Simulation summary

We ran HSE06 on BaV2O2F8 (space group P-1) and found that its calculated E_gap is 5.63 eV.